HSE06 run on DyY2In3Te6 in C2/m (remark: 4f levels left out) finished: calculated minimum vertical gap between the valence and conduction bands = 0.95 eV
r2SCAN run on ZrMnGe2 in Pbam finished: B0 = 91 GPa
r2SCAN run on PdSn in P63/mmc finished: average volume of palladium atoms by Bader partitioning = 19.7 Å3, average volume of tin atoms by Bader partitioning = 20.5 Å3
r2SCAN run on LaAgGa6 in P4/mmm finished: Ga–Ga nearest-neighbor distance = 2.44 angstrom, Ag–Ga nearest-neighbor distance = 2.64 angstrom, La–Ga nearest-neighbor distance = 3.37 angstrom